Computed values

HSE06 hybrid DFT predicts that InSiO3 in P-31m, trigonal has a formation energy of -2.25 eV per atom.

r2SCAN meta-GGA predicts that Cd substituting for Al in YAlGeO5 in Pbam (1 in 4) has a net spin moment of the cell of 1 μB and a largest spin moment on one atom of 0.233 μB.

HSE12 gives the point defect Cu_Rh in Rh4MgSr in F-43m, cubic (3.12% Cu substitution) (remark: doubtful: the average over energy may be far from the value at the Fermi level itself, and can even change the other way) a density of states within about 0.4 eV of the Fermi level of 0.443 states/eV per atom.

r2SCAN+D3(BJ) gives Bi2I5Br in P1 a hole mass (harmonic mean over directions) of 1.059 m_e, a shear modulus (Hill average) of 6.04 GPa, a Young's modulus (Hill average) of 15.20 GPa, an energy of mixing from BiBr3 and BiI3 in the R-3 structure of 3.153 meV/atom and a Poisson's ratio (Hill average) of 0.259.

HSE06 hybrid DFT gives the neutral point defect V_Pd (site 6 of 7) in In5Pd11 in P2/m, monoclinic (supercell of 32 atoms, under indium-rich conditions) (remark: doubtful: it includes the strain energy of another functional's geometry) a formation energy of 0.46 eV.

BEEF-vdW predicts that the point defect Pb_Sb in SnSb3 in R-3m, rhombohedral (sublattice concentration 1/24) has a density of states within about 0.4 eV of the Fermi level of 0.387 states/eV per atom.

HSE06 hybrid DFT predicts that a (001)-oriented surface of perovskite CoNaF3 (d_slab = 10.7 Å) (remark: not the ground state) has a largest spin moment on one atom of 2.745 μB.

r2SCAN meta-GGA predicts that a (110)-oriented surface of BiGaPt2Hf2 in I-42d, tetragonal (d_slab = 6.7 Å) has a mean distance to the nearest neighbour of 2.632 Å, a distance between the film's outermost nuclei of 5.204 Å and a shortest distance between two atoms of 2.551 Å.